Simulation summary

When a tungsten-for-gallium substitution in β-Ga2O3 (#12) (charge 0, spin 3/2, on the Ga site with 6 O at a mean 2.00 Å, about Cs symmetry, nucleus: O with 2 Ga at 1.82 Å and 1 W at 2.07 Å, 2.07 Å from the atom with the most spin) is calculated with hybrid DFT (HSE06), the Np↑ − Np↓ in the atom's PAW sphere is 0.027 electrons.

When the reaction Al(hfac)(CH3)2* → Al(CH3)2* + hfac* on Al/Cu-terminated θ-CuAl2(101) (hfac: hexafluoroacetylacetonate) is calculated with harmonic transition-state theory on RPBE//rev-vdW-DF2 (remark: no saddle, and the path may rise further), the reactive sticking coefficient at 300 °C (log10) is -13.8.

We ran r²SCAN+rVV10 on the band of the bend of GeH bonded to B and two Ge (mixed with the rock of BH2 bonded to two Ge; the higher in wavenumber of 2 such; one mode per cell) at the reacting site after the step BH3(g) → BH2* + H* (at the two atoms of one dimer (bare Ge and bare Ge)) on clean, 2×1-reconstructed (001) face of germanium (lateral cell size 2.6 nm²) (remark: other bonds also changed, which the equation doesn't show; the product may have lower forms) and found that its relative contribution of the named vibration to the band is 69 %.

When diffusion of the pair of substitutional S and a vacancy on Ni sites along the Σ5 (210)[001] symmetric tilt grain boundary in CsCl-type NiAl is calculated with RPBE (remark: not checked against measurements; a lower path may exist), the Em along [1-20] is 2.20 eV.

When an O vacancy in amorphous In-Ga-Sn-Zn oxide (In:Ga:Sn:Zn = 2:1:1:2) is calculated with hybrid DFT (HSE06) (remark: a learned potential made the glass; probably too shallow; leaves out levels buried in the valence band; some of its traps are shallow in r2SCAN, and may ionise in a larger cell), the std. dev. over sites of the occupied defect KS level, charge 0 is 0.31 eV.

When a Ga atom (bonded to 4 O; 3.54 Å from the defect) at interstitial H (charge +1; as a hydroxyl; nearest metals Ga at 2.4 Å, Zn at 2.4 Å, Ga at 3.0 Å, Zn at 3.1 Å and Zn at 3.5 Å) in amorphous Ga-Zn oxide (Ga:Zn = 1:1) is calculated with DFT (r2SCAN) (remark: not checked against measurements; a learned potential made the glass; without the cell's charged background, about 0.2 eV higher per unit of positive charge; with the core hole its sign may differ), the Ga 1s binding energy shift in the initial-state approximation, relative to the Ga mean in the pristine film is -0.05 eV and the initial-state Ga 1s core-level binding energy shift relative to the same atom in the defect-free structure is -0.11 eV.

When a neutral Se atom on As's site in clean GaAs(001)-c(4×4)β (1.28 nm² cell) is calculated with RPBE//r²SCAN+rVV10 (remark: r2SCAN+rVV10 missed its lab check; may include the trapping of the dopant's carrier), the ΔE_seg from layer 8 to the top layer (negative values favour segregation) is 0.03 eV, the energy of segregation from the 8th to the 4th atomic layer (negative when favoured) is -0.46 eV and the ΔE_seg from layer 8 to layer 6 (negative values favour segregation) is -0.14 eV.

When Ag on Zn's site next to a vacancy of Zn in zinc-blende ZnS (F-43m) (in its lowest form at each charge) is calculated with hybrid DFT (HSE06) (remark: it may have changed its form; not checked against measurements), the E_f(ε) − E_f(0) for charge state q = -1 with EF at the VBM, biaxial strain ε = -2% in the (001) plane, most favorable orientation is -200 meV.

When an ordered alloy with Y on 1 of 4 Al sites in AlN (#186) (B4 parent lattice, cell formula Al3YN4, cell symmetry P3m1, total charge 0, complete (0001) planes of Y, [0001] tensile test under uniaxial stress conditions) is calculated with DFT (r2SCAN) (remark: the cell distorts with no load, and only one orientation of that was followed; a plane has slipped, so the cell is no longer wurtzite), the [2-1-10] lateral strain at a longitudinal tensile strain of 1% is -0.2 %, the [2-1-10] lateral strain at a longitudinal tensile strain of 2.5% is -0.4 %, the [2-1-10] lateral strain at a longitudinal tensile strain of 5% is -0.8 %, the [2-1-10] lateral strain at a longitudinal tensile strain of 7.5% is -1.1 %, the [2-1-10] lateral strain at a longitudinal tensile strain of 10% is -1.2 % and the [2-1-10] lateral strain at a longitudinal tensile strain of 12.5% is -1.3 %.

We ran PBEsol on HSE06 geometries on a phosphorus-for-nitrogen substitution paired with a magnesium-for-gallium substitution in wurtzite GaN (charge 0, spin 1/2, about C3v symmetry, nucleus: Ga with 4 N at 1.94 to 1.95 Å, 4.6 Å from the atom with the most spin, mean of 6 alike) and found that its e²qQ/h for ⁶⁹Ga is 2.47 MHz and its N↑ − N↓ in the atom's Voronoi cell is 0.001 electrons.

When an O atom (bonded to 4 In; to 3 In and 1 Ga without the defect; 2.51 Å from the defect) at interstitial H (charge -1; as a hydroxyl; nearest metals In at 2.5 Å, In at 2.5 Å, In at 2.6 Å, In at 2.8 Å and In at 3.2 Å) in amorphous In-Ga oxide (In:Ga = 3:1) is calculated with DFT (r2SCAN) (remark: not checked against measurements; a learned potential made the glass; metals trap two of the electrons, and in HSE06 such forms are almost never as stable as charge +1; includes a lasting rearrangement of the glass; without the cell's charged background, about 0.2 eV higher per unit of positive charge; with the core hole its sign may differ), the O 1s binding energy shift in the initial-state approximation, relative to the O mean in the pristine film is -0.52 eV and the initial-state O 1s core-level binding energy shift relative to the same atom in the defect-free structure is -0.29 eV.

When monoclinic (P21/c) ZrO2 with Eu on 12.5% of the cation sites and compensating vacancies on 3.12% of the O sites (stress-free, one quasi-random Zr28Eu4O62 cell) is calculated with DFT (PBEsol), the one third of the trace of the static dielectric tensor at fixed strain is 20.6, the lowest principal static dielectric constant at constant strain is 17.7, the intermediate principal clamped static permittivity ε^S is 21.2 and the largest eigenvalue of the static dielectric tensor at fixed strain is 23.0.

When an O atom (bonded to 2 In and 2 Ga; 3.00 Å from the defect) at an O vacancy (charge 0; the missing O was bonded to 3 In and 1 Ga; nearest metals In at 1.5 Å, Ga at 1.8 Å, In at 2.3 Å, In at 2.4 Å and Zn at 3.0 Å) in amorphous In-Ga-Zn-O (In:Ga:Zn = 3:1:2) is calculated with LAK on r²SCAN geometries (remark: such values missed their lab check; a learned potential made the glass; it may ionize in a larger cell), the ¹⁷O QCC (C_Q) is -2.71 MHz.

When a sulfur-for-oxygen substitution paired with a magnesium-for-hafnium substitution in monoclinic HfO2 (#14) (-1 charge state, spin-1/2, at the O site with 3 Hf neighbors at an average distance of 2.08 Å, near-C1 symmetry) is calculated with DD-PBE0 on HSE06 geometries (remark: this charge is never the stable one), the net spin magnetization summed over all Hf sites is 0.04 electrons, the net spin magnetization summed over all Mg sites is 0.01 electrons, the net spin magnetization summed over all O sites is 0.46 electrons and the net spin magnetization summed over all S sites is 0.49 electrons.

When a titanium-for-hafnium substitution paired with a scandium-for-hafnium substitution in HfZrO4 (#7) (polar orthorhombic phase, Hf and Zr in alternate (001) planes, charge 0, spin 1/2, about C1 symmetry, nucleus: Ti with 7 O at 1.86 to 2.34 Å, part of the defect, 2.16 Å from the atom with the most spin) is calculated with r²SCAN on HSE06 geometries (remark: a lower, rearranged state exists), the N↑ − N↓ in the atom's Voronoi cell is -0.030 electrons.

When pyridine/Ru(10-10), clean surface (coverage 1.09 × 10¹⁴ cm⁻², molecular state) is calculated with rev-vdW-DF2, the closest bonding distance of adsorbate N to surface Ru is 2.10 Å.

We ran PBEsol at r²SCAN's lattice on an oxygen self-interstitial paired with a silicon-for-yttrium substitution in bixbyite Y2O3 (charge -1, C1 symmetry, local vibrational mode: the 2nd highest of 5 found about its light atoms) (remark: its lab check passed, but had no case like this) and found that its harmonic frequency is 860 1/cm.

When a gallium-for-tantalum substitution in Ta4N5 (#87) is calculated with DFT (r2SCAN), the q_Bader(Ga) is 1.78 e, the atomic magnetic moment of gallium is 0 μ_B, the relaxation volume ΔV_rel is -0.6 Å3 and the minimum Ga-N distance is 2.08 Å.

When an extra Y atom in hydrogenated amorphous carbon (a-C:H) with 36% H (charge +1, mean over cells' lowest sites) is calculated with DFT (r2SCAN) (remark: this method missed its lab check; the glass is a bond-switching model; an electronic state is unsure), the dNN of Y is 2.29 Å.

We ran ωB97X-D3(BJ) on the bimolecular gas-phase abstraction step NH2 + Nb(CH3)3Cl2 → NH3 + Nb(CH2)(CH3)2Cl2 (remark: a species has a lower, rearranged form) and found that its S(products) − S(reactants) at 298 K and 1 bar is 11.3 J/(mol K) and its change in zero-point energy on reaction is 5.9 kJ/mol.

When an antiparallel bilayer of CdCl2 on HfSe2 in AbC AcB stacking (sites lettered from the bottom, anions in capitals, strained to a common lattice) is calculated with rev-vdW-DF2 (remark: not checked against measurements; sensitive to the choice of valence shells), the interlayer distance between facing atomic planes is 3.059 Å.

We ran optB88-vdW on rev-vdW-DF2 geometries on an ordered monolayer of the phosphonic acid C11H25O3P (R-PO(OH)2 → RPO3H* + ½ H2, R = undecyl) on pristine (111) facet of Ni (4.81 × 10¹⁴ molecules/cm², 1 per cell) (remark: not checked against measurements) and found that its ΔE_rxn per molecule (vs uncoated surface + gas, negative if favourable) is -2.83 eV.

We ran HSE06 ΔSCF on r²SCAN geometries on the O atom (of those within 4 Å) whose 1s level changes most at an O vacancy holding one H (charge -1; with two electrons trapped on metals) in amorphous In-Ga-Zn-O (In:Ga:Zn = 1:1:4) (remark: not checked against measurements; a learned potential made the glass; most sites may ionize in a larger cell; some sites include a lasting rearrangement of the glass; most sites are probably less stable than at charge +1) and found that its 1σ width of the O 1s core-level shift (CLS) distribution for 22 sites is 0.56 eV.

We ran hybrid DFT (HSE06) on a Si dangling bond (backed by two Si and one O) with added CH3 near the interface of SiO2 on Si0.75Ge0.25(001) strained to Si (0.8 Å into the Si0.75Ge0.25 from interface 2) (remark: one site in one model; shallow levels aren't counted; a lower structure may be missing; its depth differs with its charge) and found that its sole stable charge state within the Si0.75Ge0.25 band gap is 0.00 e.